Calculated properties

formula & space group & system & theory & remark & formation enthalpy [eV] \\
\hline
MgCd2ZnO4 & #6 & neutral antisite Mg on the Zn sublattice, relative to the pure elements, supercell of 32 atoms & PET-OMat-S (machine-learned potential) & - & -2.4 \\
MgO & Fm-3m & neutral O vacancy, 54-atom cell, Mg-rich & PET-MAD-S 1.6 (machine-learned potential) & - & 1.9 \\
ordered Hf0.6Zr0.4N & #71 & neutral N vacancy (site 3 of 3), relative to the pure elements, supercell of 30 atoms & GGA-PBEsol & - & 3.4 \\
MoSSe & #187 & neutral S vacancy, relative to the pure elements, supercell of 24 atoms & r2SCAN+rVV10 & doubtful: it includes the strain energy of another functional's geometry & 3.4 \\
Sn3PbO4 & - & neutral Sn vacancy (site 1 of 2) in a sheet, 32-atom cell, from the pure elements & PBE+D3(BJ) & doubtful: it includes the strain energy of another functional's geometry & 3.4 \\
Mg2TiSiO6 & #146 & neutral Ti vacancy, relative to the pure elements, supercell of 40 atoms & GGA-PBE & - & 13.9 \\
stishovite (silicon dioxide) & - & neutral Si vacancy, supercell of 24 atoms, under silicon-rich conditions & GGA-PBEsol & - & 14.3 \\
Ga2NP & P3m1 & neutral Ga vacancy (site 4 of 6), 36-atom cell, from the pure elements & PET-OMat-S (machine-learned potential) & - & 2.7 \\
ordered Hg0.5Zn0.5Te & #160 & neutral Zn vacancy, 28-atom supercell under +2.4% (0001) biaxial strain ({111} of the parent cubic lattice), pure-element chemical potentials & GGA-PBE & doubtful: it includes the strain energy of another functional's geometry & 1.9 \\
GaAl4As4Sb & #160 & neutral antisite Ga on the As sublattice (site 3 of 4), relative to the pure elements, supercell of 40 atoms & GGA-PBEsol & doubtful & 2.1 \\
cubic Y2O3 & Ia-3 & neutral Li interstitial, 40-atom cell, Y-rich & GGA-PBEsol & - & 1.4 \\
ZrMoSi & #69 & neutral Mo vacancy, relative to the pure elements, supercell of 24 atoms & LDA & doubtful: it includes the strain energy of another functional's geometry & 3.2 \\
Sb6SeTe8 & #1 & neutral Sb vacancy (site 1 of 6), relative to the pure elements, supercell of 30 atoms & PET-OMat-S (machine-learned potential) & - & 1.8 \\
NbW2MoS8 & #156 & neutral S vacancy (site 7 of 8), relative to the pure elements, supercell of 36 atoms & vdW-DF-cx & doubtful: it includes the strain energy of another functional's geometry & 3.6 \\
NaCl-type barium monoxide & - & neutral Ba vacancy, supercell of 32 atoms, under barium-rich conditions & SevenNet-l3i5 (machine-learned potential) & - & 5.4 \\
Ba2TiTaO6 & #123 & neutral O vacancy (next to 1 Ta and 1 Ti), relative to the pure elements, supercell of 30 atoms & SevenNet-l3i5 (machine-learned potential) & - & 6.2 \\